Task: estimate the transition-state theory on optB88-vdW//r²SCAN+rVV10 result for the reaction SiH3(NSi2H6) → SiH3* + NSi2H6* at a full inhibitor layer of aniline (bound by aniline → C6H6N* + ½ H2; 2.7 per nm²) on clean W(110) surface (supercell area 1.48 nm², p_gas = 10 Pa) (remark: not checked against measurements; an unconfirmed saddle; other bonds change too; the product can fall back, so it assumes a further step that takes 1 s; the true top may be higher; with estimated vibrations).
Answer: log10 of the net rate per site in s⁻¹ at 150 °C, ignoring competing reactions -6.4, log10 of the net rate per site in s⁻¹ at 250 °C, ignoring competing reactions -8.6 and log10 of the net rate per site in s⁻¹ at 350 °C, ignoring competing reactions -10.0

Task: estimate the transition-state theory on rev-vdW-DF2//r²SCAN+rVV10 result for the reaction Mo(CO)6 → Mo(CO)5* + CO* at a full inhibitor layer of 1,3-dimethylimidazol-2-ylidene (bound by IMe → C5H7N2* + ½ H2; 3.4 per nm²) on pristine TiN(100) (supercell area 1.78 nm², p_gas = 10 Pa) (remark: not checked against measurements; a product has no bond to the surface, and might desorb; an unconfirmed saddle; its electronic state is in doubt; the adsorbed precursor is ionized, so this holds only at about one per cell; the product can fall back, so it assumes a further step that takes 1 s; with estimated vibrations).
Answer: log10 of the net rate per site in s⁻¹ at 150 °C, ignoring competing reactions -9.6, log10 of the net rate per site in s⁻¹ at 250 °C, ignoring competing reactions -10.8 and log10 of the net rate per site in s⁻¹ at 350 °C, ignoring competing reactions -11.6

Q: What does transition-state theory on HSE06-D3(BJ)//r²SCAN+rVV10 give for the reaction [C4H9S]* + GaMe3 → Me* + [C4H9S]GaMe2 (GaMe3 = trimethylgallium) at a full inhibitor layer of butanethiol (bound by BuSH + OH* → C4H9S* + H2O; 3.3 per nm²), less one molecule per cell, on amorphous HfO2 with 6.7 OH per nm² (1.19 nm² cell, gas at 10 Pa) (remark: not checked against measurements; no saddle was found; one patch of a glass that a learned potential made; the products lie above the transition state; with estimated vibrations)?
A: The log10 of the net rate per site in s⁻¹ at 150 °C, ignoring competing reactions is -18.0, the log10 of the net rate per site in s⁻¹ at 250 °C, ignoring competing reactions is -13.4 and the log10 of the net rate per site in s⁻¹ at 350 °C, ignoring competing reactions is -10.3.

Task: estimate the transition-state theory on optB88-vdW//r²SCAN+rVV10 result for the reaction Ru(EtCp)2 → C14H17Ru* + H* (by C-H scission; Ru(EtCp)2 = bis(ethylcyclopentadienyl)ruthenium) at a full inhibitor layer of butyltrihydroxysilane (bound by Si(nBu)(OH)3 → SiC4H11O3* + ½ H2; 5.4 per nm²), less one molecule per cell, on clean Cu(111) surface (supercell area 1.48 nm², p_gas = 10 Pa) (remark: not checked against measurements; a higher saddle may lie on the way; an unconfirmed saddle; assumes that the H is carried off; the inhibitors move aside, over an unknown barrier; the reference layer relaxed to a lower form; with estimated vibrations).
Answer: log10 of the net rate per site in s⁻¹ at 150 °C, ignoring competing reactions -26.5, log10 of the net rate per site in s⁻¹ at 250 °C, ignoring competing reactions -21.5 and log10 of the net rate per site in s⁻¹ at 350 °C, ignoring competing reactions -18.1

Task: estimate the transition-state theory on rev-vdW-DF2//r²SCAN+rVV10 result for the reaction Cl* + HfCp(NMe2)3 → NMe2* + Hf(C5H5)Cl(NMe2)2 (HfCp(NMe2)3 = (cyclopentadienyl)tris(dimethylamido)hafnium) on α-cristobalite SiO2(101) with 4.9 Cl per nm² (1.63 nm² cell, gas at 10 Pa) (remark: this method missed its lab check on sticking probabilities; a lower path may exist).
Answer: log10 of the net rate per site in s⁻¹ at 150 °C, ignoring competing reactions -9.8, log10 of the net rate per site in s⁻¹ at 250 °C, ignoring competing reactions -8.7, log10 of the net rate per site in s⁻¹ at 350 °C, ignoring competing reactions -7.9 and log10 of the net rate per site in s⁻¹ at 450 °C, ignoring competing reactions -7.3

Task: estimate the transition-state theory on ωB97M-V//r²SCAN+rVV10 result for the reaction O-H* + HfCp(NMe2)3 → O-Hf(C5H5)(NMe2)2* + HNMe2 (HfCp(NMe2)3 = (cyclopentadienyl)tris(dimethylamido)hafnium) on OH-terminated 4H-SiC(0001) (one OH per surface Si atom) (supercell area 0.98 nm², p_gas = 10 Pa) (remark: r2SCAN+rVV10 missed its lab check on sticking probabilities; a higher saddle may lie on the way; on the hexagonally stacked one of this polytype's two terraces).
Answer: log10 of the net rate per site in s⁻¹ at 150 °C, ignoring competing reactions 3.1, log10 of the net rate per site in s⁻¹ at 250 °C, ignoring competing reactions 1.8, log10 of the net rate per site in s⁻¹ at 350 °C, ignoring competing reactions 0.9 and log10 of the net rate per site in s⁻¹ at 450 °C, ignoring competing reactions 0.3

Q: What does transition-state theory on optB88-vdW//r²SCAN+rVV10 give for the reaction Hf(NMe2)4 → Hf(NMe2)3* + NMe2* (Hf(NMe2)4 = tetrakis(dimethylamido)hafnium) at a full inhibitor layer of 1-octanethiol (bound by OctSH → C8H17S* + ½ H2; 5.7 per nm²), less one molecule per cell, on clean Ru(0001) surface (supercell area 1.57 nm², p_gas = 10 Pa) (remark: not checked against measurements; from a constrained structure, not a true saddle; the final products' energy is unknown; the inhibitors move aside, over an unknown barrier; the reference layer relaxed to a lower form; with estimated vibrations)?
A: The log10 of the net rate per site in s⁻¹ at 150 °C, ignoring competing reactions is -63.9, the log10 of the net rate per site in s⁻¹ at 250 °C, ignoring competing reactions is -53.0 and the log10 of the net rate per site in s⁻¹ at 350 °C, ignoring competing reactions is -45.5.

Q: What does transition-state theory on rev-vdW-DF2//r²SCAN+rVV10 give for the reaction OH* + EtOH → OEt* + H2O (EtOH = ethanol) on native oxide of Co metal (wurtzite CoO(0001) model, 5.7 bridging OH groups per nm²) (supercell area 1.40 nm², p_gas = 10 Pa) (remark: this method missed its lab check on sticking probabilities; an upper limit; includes a rearrangement of the surface; no saddle was found; this method nearly closes the oxide's gap)?
A: The log10 of the net rate per site in s⁻¹ at 150 °C, ignoring competing reactions is 4.6, the log10 of the net rate per site in s⁻¹ at 250 °C, ignoring competing reactions is 4.5, the log10 of the net rate per site in s⁻¹ at 350 °C, ignoring competing reactions is 4.5 and the log10 of the net rate per site in s⁻¹ at 450 °C, ignoring competing reactions is 4.4.

Q: What does transition-state theory on HSE06-D3(BJ)//r²SCAN+rVV10 give for the reaction Mo(CO)6 → Mo(CO)5* + CO on H-terminated Si(110) (one H per top-layer Si atom) (supercell area 1.25 nm², p_gas = 10 Pa) (remark: r2SCAN+rVV10 missed its lab check on sticking probabilities)?
A: The log10 of the net rate per site in s⁻¹ at 150 °C, ignoring competing reactions is -12.1, the log10 of the net rate per site in s⁻¹ at 250 °C, ignoring competing reactions is -9.7, the log10 of the net rate per site in s⁻¹ at 350 °C, ignoring competing reactions is -8.0 and the log10 of the net rate per site in s⁻¹ at 450 °C, ignoring competing reactions is -6.8.

Task: estimate the transition-state theory on HSE06-D3(BJ)//r²SCAN+rVV10 result for the reaction O-H* + InCp → O-In* + CpH (InCp = (cyclopentadienyl)indium) at a full inhibitor layer of aniline (bound by aniline + OH* → C6H6N* + H2O; 4.5 per nm²), less one molecule per cell, on a-Al₂O₃ slab with 7.2 surface OH per nm² (supercell area 1.11 nm², p_gas = 10 Pa) (remark: not checked against measurements; one patch of a glass that a learned potential made; the slab has a lower form; with estimated vibrations).
Answer: log10 of the net rate per site in s⁻¹ at 150 °C, ignoring competing reactions -5.7, log10 of the net rate per site in s⁻¹ at 250 °C, ignoring competing reactions -4.6 and log10 of the net rate per site in s⁻¹ at 350 °C, ignoring competing reactions -3.8

Q: What does transition-state theory on rev-vdW-DF2//r²SCAN+rVV10 give for the reaction Ru(tmm)(CO)3 → Ru(tmm)(CO)2* + CO (Ru(tmm)(CO)3 = tricarbonyl(trimethylenemethane)ruthenium) at a full inhibitor layer of butylphosphonic acid (bound by BuPO3H2 + OH* → PC4H10O3* + H2O; 3.4 per nm²) on amorphous MoO₃ with an OH density of 4.1 nm⁻², as a model of native Mo oxide (supercell area 1.46 nm², p_gas = 10 Pa) (remark: not checked against measurements; a structure isn't fully relaxed; from a constrained structure, not a true saddle; one patch of a glass that a learned potential made; with estimated vibrations)?
A: The log10 of the net rate per site in s⁻¹ at 150 °C, ignoring competing reactions is -23.0, the log10 of the net rate per site in s⁻¹ at 250 °C, ignoring competing reactions is -18.5 and the log10 of the net rate per site in s⁻¹ at 350 °C, ignoring competing reactions is -15.5.

Q: What does transition-state theory on optB88-vdW//r²SCAN+rVV10 give for the reaction HfCp(NMe2)3 → Hf(C5H5)(NMe2)2* + NMe2* (HfCp(NMe2)3 = (cyclopentadienyl)tris(dimethylamido)hafnium) on bare Ir(111) (1.02 nm² cell, gas at 10 Pa) (remark: r2SCAN+rVV10 missed its lab check on sticking probabilities; a higher saddle may lie on the way; crowded by its periodic images; no saddle was found; the adsorbed molecule has a nearly broken bond; the path is probably at a poor site; the product can fall back, so it assumes a further step that takes 1 s)?
A: The log10 of the net rate per site in s⁻¹ at 150 °C, ignoring competing reactions is -5.7, the log10 of the net rate per site in s⁻¹ at 250 °C, ignoring competing reactions is -4.9, the log10 of the net rate per site in s⁻¹ at 350 °C, ignoring competing reactions is -4.4 and the log10 of the net rate per site in s⁻¹ at 450 °C, ignoring competing reactions is -4.0.